Simulation summary

formula	symmetry	case	method	result
ZnGa2Se2S2	#6	-	rev-vdW-DF2	ΔE_f -0.59 eV per atom
LaPt3Sb	I4mm	-	r2SCAN+D3(BJ)	ΔE_f -0.87 eV per atom
FePt3	#123	Na substituting for Fe (NaFe), 1 in 8	GGA-PBEsol	DOS near E_F (about ±0.4 eV) 0.886 states/eV per atom; spin polarization P close to the Fermi level -3.04 %; cell spin magnetic moment 4.4 Bohr magnetons; highest spin magnetic moment among all atomic sites 3.314 Bohr magnetons
BaPbTiSnO6	#47	-	r2SCAN+rVV10	ΔE_f -2.60 eV per atom